At the PET-OMat-S (machine-learned potential) level, monoclinic BaSr2Pd2Cd2 (C2/c) shows a formation energy of -0.5 eV/atom.
According to TM, a neutral In vacancy (VIn) (site 1 of 4) in triclinic In4Al3P6As (P1) (28-atom supercell, referenced to the pure elements) (remark: doubtful: it includes the strain energy of another functional's geometry) has a formation energy of 4.1 eV.
At the DFT-HSE06 level, rhombohedral La2CoNiO6 (R-3) shows a net magnetic moment of 0.3 μB/atom.
According to DFT-HSE06, Li substituting for Ga (LiGa) (5-fold site) in tetragonal LaZnGa3 (I4mm) (1 out of 15) has a density of states within about 0.4 eV of the Fermi level of 0.244 states/eV per atom.
According to r²SCAN+SOC, the (100) surface of Hf2RuSi2 (P4/mbm) (9.4 Å film) has a density of states within about 0.2 eV of the Fermi level of 0.586 states/eV per atom.
At the r²SCAN+SOC level, a neutral Al-on-Ga antisite in In3Ga2AlAs6 (Pmm2) (24-atom cell, from the pure elements) (remark: doubtful: it includes the strain energy of another functional's geometry) shows a formation energy of -0.4 eV.
At the SevenNet-0 (machine-learned potential) level, a neutral Al-on-Pd antisite in BaPd2Al9 (P6/mmm) (24-atom cell, from the pure elements) shows a formation energy of 2.7 eV.
At the DFT-PBEsol level, the (001) surface plane of orthorhombic Ti6MoCo5 (Immm) (film 6.3 angstroms in thickness) shows a mean distance to the nearest neighbour of 2.493 Å, a distance between the film's outermost nuclei of 4.264 Å and a shortest distance between two atoms of 2.385 Å.
At the r²SCAN+SOC level, monoclinic SrHf2N3 (C2/m) shows a density of states within about 0.4 eV of the Fermi level of 0.253 states/eV per atom.
At the DFT-HSE06 level, the (11-20) surface plane of trigonal CdZn2Se2Te (P3m1) (film 4.2 angstroms in thickness) shows a mean distance to the nearest neighbour of 2.457 Å, a distance between the film's outermost nuclei of 2.763 Å and a shortest distance between two atoms of 2.386 Å.
At the HISS level, the (010) surface of Pd6ZnIn5 (C2/m) (20.5 Å film) shows a computed band gap of 0.0 eV.
At the optB88-vdW level, Ge substituting for Sn (GeSn) (next to 1 Pt and 1 Sn) in triclinic Sr3PtSn3 (P-1) (1 out of 12) shows a density of states within about 0.4 eV of the Fermi level of 0.452 states/eV per atom.
According to DFT-r2SCAN, As substituting for Sn (AsSn) in tetragonal Cu2Sn (P4/nmm) (1 out of 8) (remark: doubtful) has a substitution energy of 0.1 eV.
According to PBE0, trigonal InGaAsSb (P3m1) has a computed band gap of 1.1 eV.
At the r²SCAN0 level, Sc substituting for Ca (ScCa) in K2NiF4-type dicalcium silicate (1 out of 18) shows a computed widest gap near the Fermi level of 4.558 eV, a computed gap between filled and empty levels of 2.551 eV, a net spin moment of the cell of 1 μB and a largest spin moment on one atom of 0.611 μB.
According to vdW-DF3-opt2, I substituting for Se (next to 2 Hg and 2 Zn) in HgZn2SSe2 (Imm2) (1 in 10) (remark: doubtful: it includes the strain energy of another functional's geometry) has a substitution energy of 0.6 eV.